| Formula | Space group | System | experiment | Functional | Remark | Result |
|---|---|---|---|---|---|---|
| hexagonal Ba₂NiSi₃ | P6̄2m | - | - | r2SCAN | - | average volume per atom 24.4 Å3/atom |
| cubic cadmium telluride | - | - | - | HSE06, with r2SCAN's spin-orbit correction | - | calculated photodiode band gap 1.31 eV |
| TbAlH6 | R-3 | - | - | HSE06 | 4f levels left out | calculated E_gap 3.08 eV |
| Sc2CoCuSn2 | P3m1 | - | - | r2SCAN | - | average volume per atom 18.9 Å3/atom |
| monoclinic ordered CdSnSb₁.₅P₀.₅ | C2 | - | - | r2SCAN+rVV10 | - | E_form -0.07 eV/atom |
| monoclinic FeCoSi₂ | P2₁ | - | - | r2SCAN | - | T_vis (daylight, 10 nm thick film) 26 %; Q_LSP (−ε′/ε″) at 633 nm 0.00; optical reflectance for 633 nm light 43 %; ΔR between polarizations at 633 nm 2 points; mean interband contribution to Im ε between 800 and 2500 nm 20.0; average C_abs/V of a small sphere in water (λ = 700–1350 nm) 4.0 μm² per μm³ |
| orthorhombic HfSiO₄ (hafnium silicate) | Cmmm | - | HfSiO4 (amorphous): band gap 6.0 eV | r2SCAN | - | calculated E_gap 2.42 eV |
| Ti6Rh7Ga16 | Fm-3m | - | - | r2SCAN, with independent particles | - | 193 nm k value of the film 2.27; film n at 193 nm 1.96 |
| Pb4SiS6 | Cc | - | - | HSE06, with r2SCAN's spin-orbit correction | - | calculated photodiode band gap 1.83 eV |
| orthorhombic Ca₂CeO₄ | Pbam | - | - | HSE06, with a core hole | - | spread of O 1s binding energies across sites (HSE06) 0.19 eV |
| pyrite-type CdS2 | Pa-3 | temperature: 900, bands: hse06, carriers: electrons, doping: 19 | - | strained cells' levels (r2SCAN, without spin-orbit coupling) | - | conduction-band deformation potential 3.1 eV |
| Mg2SeS | R3m | - | - | HSE06 | - | calculated smallest direct gap 3.73 eV |
| orthorhombic NaLiTe | Pnma | - | - | a fit to the RPA's screening (on r2SCAN's bands) | - | inverse screening length μ 1.09 Å⁻¹ |
| HfZrN | Cmmm | - | - | r2SCAN | - | crystal density 9.97 g/cm³; cohesive energy Ec 6.98 eV/atom; density of states at the Fermi level 0.407 per eV per atom |
| orthorhombic ZnBeO₂ | Pna2₁ | - | - | vdW-DF3-opt2 | - | average volume per atom 9.1 Å3/atom |
| NiFe2O4 | P4122 | temperature: 300 | - | HSE06 | - | HSE06-BTE ratio of four-phonon to total scattering for heat-conducting modes at T = 300 K 3.9 %; phonon mean free path at 50% cumulative lattice thermal conductivity at 300 K (BTE, HSE06) 220.5 nm; HSE06 gain in phonon thermal conductivity at 300 K on removing isotope scattering 0.79 % |
| tetragonal ScInS₃ | I4₁/amd | - | - | r2SCAN+rVV10 | - | net spin moment 0.00 μB per atom |
| orthorhombic MgNiIn₄ | Cmcm | (150) surface, spin-unpolarized | - | r2SCAN+rVV10 | - | surface formation energy 0.81 J m⁻² |
| ZrVO4 | C2/m | - | - | r2SCAN+U | - | average volume per atom 13.1 Å3/atom |
| orthorhombic LiCa₃Ni | Pnma | - | - | r2SCAN | - | B0 21 GPa |
| cubic YCu₄In | F4̄3m | (211) surface | - | r2SCAN | - | surface formation energy 1.59 J m⁻² |
| tetragonal Li₂VF₆ | P4₂/mnm | temperature: 300, mass of: Li, mass: 100.0 | - | Boltzmann equation in r2SCAN+U, with Li's mass set to 100 | without scattering by spins | average lattice thermal conductivity at 300 K (BTE, r2SCAN+U) with the atomic mass of one element changed 1.47 W/(m·K); κL along the highest-κL direction with one element's mass modified (BTE, r²SCAN+U, 300 K) 1.56 W/(m·K); minimum over directions of the lattice thermal conductivity κl at 300 K from r2SCAN+U Boltzmann transport with mass substitution on one element 1.28 W/(m·K); ratio of highest to lowest directional lattice thermal conductivity at 300 K from the Boltzmann transport equation with r2SCAN+U and a modified atomic mass for one element 1.22; average isotopically pure lattice thermal conductivity at 300 K (BTE, r2SCAN+U, atomic mass of one element modified) 1.48 W/(m·K); lattice thermal conductivity along the a axis at 300 K from the Boltzmann transport equation using r²SCAN+U, with the mass of one element altered 1.56 W/(m·K) |
| cubic Zn₂Ge₃O₈ | P4₃32 | - | - | r2SCAN, of the electrons alone, at long wavelengths | - | n 1.920; Δn 0.000 |
| tetragonal AgHg₂AlTe₄ | I4̄2m | - | - | r2SCAN+rVV10 | - | average volume per atom 32.4 Å3/atom |
| Hf2Fe3Si | P63/mmc | - | - | r2SCAN | - | average volume per atom 14.1 Å3/atom |
| tetragonal RuRh₂ | I4/mmm | - | - | r2SCAN+rVV10 | - | net spin moment 0.00 μB per atom |
| MnFeCo6 | Amm2 | - | - | r2SCAN | - | width of the hyperbolic energy window 0.00 eV; C* value in CIELAB colour space 1; L* colour parameter 79.6; a* (CIE 1976 L*a*b*) 1; yellowness (b*) -1; smallest principal value of ħω_p 6.44 eV |
| orthorhombic LiMg₃Zn | Cmcm | (010) surface | - | r2SCAN | - | surface formation energy 0.80 J m⁻² |
| monoclinic SrLaZnRuO₆ | P2₁ | - | - | r2SCAN | - | G-modulus 62 GPa; E 165 GPa |
| tetragonal Ti₂WSi₂ | P4/mbm | - | - | r2SCAN | - | net spin moment 0.00 μB per atom |
| cubic ZnCr₂O₄ (zinc chromite) | Fd3̄m | temperature: 300 | - | Boltzmann equation in PET-OMat, on a structure that the potential relaxed and DFT didn't | - | average phonon thermal conductivity at 300 K from Boltzmann transport with an ML potential 36.78 W/(m·K); lattice contribution to the thermal conductivity at 300 K, maximum over all directions (Boltzmann transport, machine-learnt potential) 36.78 W/(m·K); smallest principal value of the MLIP-based BTE lattice thermal conductivity tensor at 300 K 36.78 W/(m·K); lattice thermal conductivity anisotropy ratio κ_max/κ_min at 300 K (BTE, machine-learned potential) 1.00; average isotopically pure lattice thermal conductivity at 300 K (BTE, machine-learning potential) 38.15 W/(m·K); average phonon broadening relative to mode frequency at 300 K from the BTE with a machine-learning force field 0.57 % |
| triclinic ordered Hf₀.₂₅Zr₀.₇₅O₂ | P1 | - | - | r2SCAN | - | average volume per atom 11.3 Å3/atom |